* aqueous reaction of water with the InP model cluster In(OH)2(H2O)-PH2 that breaks the In–P bond, with 1 more explicit water, in pure H2O, by hydrolysis: ωB97M-V/C-PCM//B3LYP-D4 (remark: this method missed its lab check; includes the metal's uptake of water; the metal may hold too few waters) Gibbs energy of the product complex relative to the separated reactants (25 °C) 33.8 kJ/mol
* aqueous cleavage of the Si-O bond of Si(OH)3-OH by water (helped by F⁻), with 3 extra explicit water molecules and 1 M etchant, via an associative route: DLPNO-CCSD(T)/CBS//B3LYP-D4 plus ωB97M-V/SMD solvation (remark: this method missed its lab check) Gibbs energy of the product complex relative to the separated reactants (25 °C) 10.6 kJ/mol
* the aqueous cleavage of the Si-O bond of Si(OH)3-OSn(OH)3 (a cluster model of a silicate of Sn) by HF, 3 further explicit waters, etchant at 1 mol/L, associative path: ωB97M-V/SMD//B3LYP-D4 (remark: this method missed its lab check; includes the metal's uptake of water; the metal may hold too few waters; forms with a further bridge, which can be much lower, were left out) Gibbs energy of the product complex relative to the separated reactants (25 °C) -43.8 kJ/mol
* aqueous cleavage of the Ge-Si bond of Ge(OH)2-Si on an edge of a ten-atom cage cut from silicon and capped with H, as on a (100) face, with Si elsewhere (a cluster model of SiGe) by HF2⁻, with 3 extra explicit water molecules and 1 M etchant, via an associative route: PBE0-D3(BJ)/SMD//B3LYP-D4 (remark: this method missed its lab check) Gibbs energy of the product complex relative to the separated reactants (25 °C) 25.7 kJ/mol
* wet-etch step in which aqueous H2O2 breaks the Al-O bond of the Al2O3 cluster model Al(OH)F(H2O)-OAl(OH)2(H2O) while keeping its own O-O bond, 3 additional explicit water molecules, 1 M etchant, pathway in which the metal first binds the incoming group: r2SCAN-D4/SMD//B3LYP-D4 (remark: this method missed its lab check; includes the metal's uptake of water; the metal may hold too few waters; forms with a further bridge, which can be much lower, were left out) Gibbs energy of the product complex relative to the separated reactants (25 °C) -12.1 kJ/mol
* the aqueous cleavage of the Si-N bond of Si(OH)3-NHSiH3 (a cluster model of silicon nitride) by HF2⁻, 4 further explicit waters, etchant at 1 mol/L, associative path: PBE0-D3(BJ)/SMD//B3LYP-D4 (remark: this method missed its lab check) Gibbs energy of the product complex relative to the separated reactants (25 °C) -39.5 kJ/mol
* aqueous cleavage of the Ti-N bond of Ti(OH)3-NHTi(OH)3 (a cluster model of the oxidised surface of a nitride of Ti) by two HF, via initial addition of the incoming ligand to the metal, 1 M etchant as a preformed complex, 3 added explicit waters: ωB97M-V/C-PCM//B3LYP-D4 (remark: this method missed its lab check; includes the metal's uptake of water; the metal may hold too few waters; forms with a further bridge, which can be much lower, were left out) Gibbs energy of the product complex relative to the separated reactants (25 °C) -197.5 kJ/mol
* aqueous Si-O bond cleavage of Si(OH)3-OAl(OH)3⁻ (Al silicate cluster model) by OH⁻, with 3 extra explicit water molecules and 1 M etchant, via an associative route: ωB97M-V/SMD//B3LYP-D4 (remark: this method missed its lab check; continuum solvation is poor at so high a charge; includes the metal's uptake of water; the metal may hold too few waters; forms with a further bridge, which can be much lower, were left out) Gibbs energy of the product complex relative to the separated reactants (25 °C) 9.8 kJ/mol
* aqueous-phase reaction of OH⁻ with SiH(SiH3)2-SiH3 (Si cluster model) that breaks the Si-Si bond, with 6 extra explicit water molecules and 1 M etchant, via an associative route: PBE0-D3(BJ)/SMD//B3LYP-D4 (remark: this method missed its lab check) Gibbs energy of the product complex relative to the separated reactants (25 °C) -40.0 kJ/mol
* aqueous cleavage of the Si-Si bond of SiF3-SiH2CH3 (a cluster model of carbon-doped silicon) by water, associative route in pure H₂O, 3 explicit waters in addition to the reactants: r2SCAN-D4/SMD//B3LYP-D4 (remark: this method missed its lab check; a structure keeps a stray imaginary mode) Gibbs energy of the product complex relative to the separated reactants (25 °C) -95.8 kJ/mol
* cleavage of the W–O bond by HF in water for the WO2(OH)-OWO2OH cluster model of WO3, 3 additional explicit water molecules, 1 M etchant, pathway in which the metal first binds the incoming group: DLPNO-CCSD(T)/CBS//B3LYP-D4 plus ωB97M-V/SMD solvation (remark: this method missed its lab check; includes the metal's uptake of water; the metal may hold too few waters; forms with a further bridge, which can be much lower, were left out) Gibbs energy of the product complex relative to the separated reactants (25 °C) -24.2 kJ/mol
* the aqueous cleavage of the Si-N bond of Si(OH)3-NHSi(OH)3 (a cluster model of silicon nitride) by OH⁻ with N(CH3)4⁺, 3 further explicit waters, etchant at 1 mol/L, its parts already together, associative path: ωB97M-V/C-PCM//B3LYP-D4 (remark: this method missed its lab check) Gibbs energy of the product complex relative to the separated reactants (25 °C) -75.3 kJ/mol
* Si nitride Si-N bond cleavage by H2PO4⁻ (Si(NHSiH3)F2-NHSiH3 cluster, aqueous phase), with 3 extra explicit water molecules and 1 M etchant, via an associative route: ωB97M-V/C-PCM//B3LYP-D4 (remark: this method missed its lab check) Gibbs energy of the product complex relative to the separated reactants (25 °C) -35.1 kJ/mol
* cleavage of the In–P bond by HF in water for the In(OH)2(H2O)-PH2 cluster model of InP, 4 additional explicit water molecules, 1 M etchant, pathway in which the metal first binds the incoming group: ωB97M-V/SMD//B3LYP-D4 (remark: this method missed its lab check; includes the metal's uptake of water; the metal may hold too few waters) Gibbs energy of the product complex relative to the separated reactants (25 °C) -9.6 kJ/mol
* aqueous cleavage of the Si-H bond of Si(CH3)3-H (a cluster model of hydrogen-rich SiC or SiCO) by F⁻, with 3 extra explicit water molecules and 1 M etchant, via an associative route: ωB97M-V/C-PCM//B3LYP-D4 (remark: this method missed its lab check) Gibbs energy of the product complex relative to the separated reactants (25 °C) 11.9 kJ/mol
* aqueous cleavage of the Si-H bond of SiH2(NH2)-H (a cluster model of hydrogen-rich nitride or polysilazane) by HF, with 3 extra explicit water molecules and 1 M etchant, via an associative route: r2SCAN-D4/SMD//B3LYP-D4 (remark: this method missed its lab check) Gibbs energy of the product complex relative to the separated reactants (25 °C) -129.8 kJ/mol
* oxidation of the Ge–Ge bond in the Ge model cluster GeH2(OH)-GeH3 by aqueous H2SO5, 3 extra explicit H2O, preassociated etchant at 1 mol/L, multistep oxidation: LC-ωPBE-D3(BJ)/SMD//B3LYP-D4 (remark: this method missed its lab check) Gibbs energy of the product complex relative to the separated reactants (25 °C) -385.6 kJ/mol
* reaction in which H2O2 keeps its own O–O bond while splitting the Sn–O bond of Sn(OH)3–OSi(OH)3 (a cluster model of tin silicate) in water, 3 additional explicit water molecules, 1 M etchant, pathway in which the metal first binds the incoming group: ωB97M-V/C-PCM//B3LYP-D4 (remark: this method missed its lab check; includes the metal's uptake of water; the metal may hold too few waters; forms with a further bridge, which can be much lower, were left out) Gibbs energy of the product complex relative to the separated reactants (25 °C) -24.2 kJ/mol
* aqueous-phase Si–C scission by HF2⁻ in the SiF3-CH2CH2SiH3 cluster model of SiC or SiCO, with 3 extra explicit water molecules and 1 M etchant, via an associative route: PBE0-D3(BJ)/SMD//B3LYP-D4 (remark: this method missed its lab check) Gibbs energy of the product complex relative to the separated reactants (25 °C) -85.9 kJ/mol
* the aqueous cleavage of the Si-F bond of SiH3-F by water (helped by HF), 3 further explicit waters, etchant at 1 mol/L, associative path: LC-ωPBE-D3(BJ)/SMD//B3LYP-D4 (remark: this method missed its lab check) Gibbs energy of the product complex relative to the separated reactants (25 °C) 41.1 kJ/mol
* cleavage of the Si–Ge bond by aqueous F⁻ in the SiH2(GeH3)-GeH3 cluster model of SiGe, with 6 extra explicit water molecules and 1 M etchant, via an associative route: PBE0-D3(BJ)/SMD//B3LYP-D4 (remark: this method missed its lab check) Gibbs energy of the product complex relative to the separated reactants (25 °C) -0.2 kJ/mol
* H3O⁺-assisted cleavage of the Si–O bond by H3PO4 in water for the Si(OSiH3)F2-OSiH3 cluster model of SiO2, microsolvated by 3 additional H2O, c(preassociated etchant) = 1 mol/L, associative path: r2SCAN-D4/SMD//B3LYP-D4 (remark: this method missed its lab check) Gibbs energy of the product complex relative to the separated reactants (25 °C) 47.4 kJ/mol
* the aqueous cleavage of the Si-O bond of SiH(SiH3)2-OH (a cluster model of silicon) by F⁻, 3 further explicit waters, etchant at 1 mol/L, associative path: LC-ωPBE-D3(BJ)/SMD//B3LYP-D4 (remark: this method missed its lab check) Gibbs energy of the product complex relative to the separated reactants (25 °C) 94.6 kJ/mol
* the aqueous cleavage of the Si-O bond of Si(OSiH3)(OH)2-OH (a cluster model of SiO2) by water, 3 further explicit waters, in pure water, associative path: ωB97M-V/C-PCM//B3LYP-D4 (remark: this method missed its lab check) Gibbs energy of the product complex relative to the separated reactants (25 °C) 8.2 kJ/mol